Computed values

- La2CdCuSi2 (P-6m2): PET-OMat-S (machine-learned potential) formation energy -0.53 eV per atom
- NbRuCo₂ intermetallic (P4/mmm, no. 123), on the lattice of VRuCo2: BEEF-vdW density of states within about 0.2 eV of the Fermi level 0.944 states/eV per atom, mean Fermi velocity 3.564 10⁵ m/s, largest spin moment on one atom 0.000 μB
- ZnH₂CdO₂Cl₂ (P3m1, no. 156): PBEsol lowest optical phonon at the zone centre (negative if imaginary) 22.22 cm⁻¹, mean electronic relative permittivity 3.724, long-wavelength refractive index (mean over directions) 1.930, birefringence (extraordinary less ordinary index) -0.101
- body-centered cubic columbium: PET-OMAD-S (machine-learned potential) shear modulus (Hill average) 22.19 GPa, Young's modulus (Hill average) 63.40 GPa, elastic constant C11 196.3 GPa, elastic constant C12 123.0 GPa, elastic constant C44 15.66 GPa, Poisson's ratio (Hill average) 0.428 [observed: shear modulus = 38 GPa (annealed), Young's modulus = 104.9 GPa (bcc, polycrystal, 298 K), C11 = 246.5 GPa (bcc, single crystal, 300 K, adiabatic), C12 = 134.5 GPa (bcc), C44 = 28.7 GPa (bcc, single crystal, adiabatic), Poisson's ratio = 0.397 (bcc, 298 K)]
- Fe₆Co₄NiPd intermetallic (C2/m, no. 12): LDA net magnetic moment 1.95 μB per atom
- Ge₂BO₃Br (P321, no. 150): r²SCAN volume 16.8 Å³ per atom
- Fe₂Y₂CSi₂ (C2/m, no. 12), at 6 GPa: PBEsol lowest optical phonon at the zone centre (negative if imaginary) 156.9 cm⁻¹
- Ga2AlNP2 (I-4m2): PBEsol+D3(BJ) theoretical band gap 0.67 eV
- Al₄N₃P (Pm, no. 6), -1.5% biaxial strain in the (001) plane: HISS volume 12.0 Å³ per atom
- Mg₄Pd₃In intermetallic (P4/mmm, no. 123), on the lattice of Mg4Ag3In: r²SCAN+D3(BJ) density of states within about 0.2 eV of the Fermi level 0.352 states/eV per atom
- iridium germanide (IrGe₂) (P6/mmm, no. 191): WC (remark: doubtful: it includes the strain energy of another functional's geometry) energy relative to the Fm-3m structure 755.0 meV/atom
- K₂CsAsO₄ (I4̄2m, no. 121): AM05 mean electronic relative permittivity 2.650, long-wavelength refractive index (mean over directions) 1.628, birefringence (extraordinary less ordinary index) -0.001